DFT results

MnGeSe3 (P21/m), temperature: 300 K
functional: r2SCAN+rVV10
phonon frequency at 50% of cumulative κ_lat (grain size 100 nm): 53 cm^-1
phonon frequency at 90% of cumulative κ_lat (grain size 100 nm): 103 cm^-1

LiSr2Fe2N3 (C2/c), at 300 K
functional: r²SCAN
phonon frequency at 50% of cumulative κ_lat (grain size 100 nm): 78 cm^-1
phonon frequency at 90% of cumulative κ_lat (grain size 100 nm): 177 cm^-1

zircon-type erbium vanadate, temperature: 600 K
functional: r²SCAN
phonon frequency at 50% of cumulative κ_lat (grain size 100 nm): 74 cm^-1
phonon frequency at 90% of cumulative κ_lat (grain size 100 nm): 329 cm^-1

AlIrHfMg (F-43m), temperature: 300 K
functional: r²SCAN
phonon frequency at 50% of cumulative κ_lat (grain size 100 nm): 74 cm^-1
phonon frequency at 90% of cumulative κ_lat (grain size 100 nm): 133 cm^-1

NiMgF6 (R-3), temperature: 300 K
functional: r2SCAN+U
phonon frequency at 50% of cumulative κ_lat (grain size 100 nm): 84 cm^-1
phonon frequency at 90% of cumulative κ_lat (grain size 100 nm): 272 cm^-1

calcium nitride bromide (R-3m), temperature: 600 K
functional: r²SCAN
phonon frequency at 50% of cumulative κ_lat (grain size 100 nm): 97 cm^-1
phonon frequency at 90% of cumulative κ_lat (grain size 100 nm): 275 cm^-1

NiPS3 (C2/m), at 300 K
functional: r2SCAN+rVV10
phonon frequency at 50% of cumulative κ_lat (grain size 100 nm): 74 cm^-1
phonon frequency at 90% of cumulative κ_lat (grain size 100 nm): 140 cm^-1

NbSmNaKO5 (P4/nmm), temperature: 300 K
functional: r²SCAN
phonon frequency at 50% of cumulative κ_lat (grain size 100 nm): 61 cm^-1
phonon frequency at 90% of cumulative κ_lat (grain size 100 nm): 378 cm^-1

NaLa2IrO6 (P21/c), at 600 K
functional: r²SCAN
phonon frequency at 50% of cumulative κ_lat (grain size 100 nm): 55 cm^-1
phonon frequency at 90% of cumulative κ_lat (grain size 100 nm): 180 cm^-1

Hf2MnBa3O9 (P-3m1), temperature: 600 K
functional: r2SCAN+U
phonon frequency at 50% of cumulative κ_lat (grain size 100 nm): 82 cm^-1
phonon frequency at 90% of cumulative κ_lat (grain size 100 nm): 318 cm^-1

Mg5CaSe6 (C2/m), temperature: 300 K
functional: r²SCAN
phonon frequency at 50% of cumulative κ_lat (grain size 100 nm): 80 cm^-1
phonon frequency at 90% of cumulative κ_lat (grain size 100 nm): 142 cm^-1

Ca3GeSe4 (Pmm2), temperature: 300 K
functional: r2SCAN+rVV10
phonon frequency at 50% of cumulative κ_lat (grain size 100 nm): 93 cm^-1
phonon frequency at 90% of cumulative κ_lat (grain size 100 nm): 187 cm^-1

NiFeZr2Sb2 (I-42d), temperature: 600 K
functional: r²SCAN
phonon frequency at 50% of cumulative κ_lat (grain size 100 nm): 107 cm^-1
phonon frequency at 90% of cumulative κ_lat (grain size 100 nm): 174 cm^-1

Be2Si2AsP3 (C2), temperature: 600 K
functional: r²SCAN
phonon frequency at 50% of cumulative κ_lat (grain size 100 nm): 118 cm^-1
phonon frequency at 90% of cumulative κ_lat (grain size 100 nm): 224 cm^-1

ZnCdSr2O2S2 (P3m1), temperature: 300 K
functional: r²SCAN
phonon frequency at 50% of cumulative κ_lat (grain size 100 nm): 73 cm^-1
phonon frequency at 90% of cumulative κ_lat (grain size 100 nm): 179 cm^-1

gadolinium sulfofluoride (P4/nmm), temperature: 300 K
functional: r²SCAN
phonon frequency at 50% of cumulative κ_lat (grain size 100 nm): 81 cm^-1
phonon frequency at 90% of cumulative κ_lat (grain size 100 nm): 233 cm^-1